Calculated properties

Calculations on the YFe2B2(100) surface (I4/mmm, no. 139) (7.2 Å thick film) with vdW-DF-cx (remark: doubtful: it includes the strain energy of another functional's geometry) yield a surface energy γ of 2.82 J m-2.
Calculations on NbWCrN3 (P3m1, no. 156) with LDA yield a DOS near EF (about ±0.4 eV) of 0.526 states/eV per atom.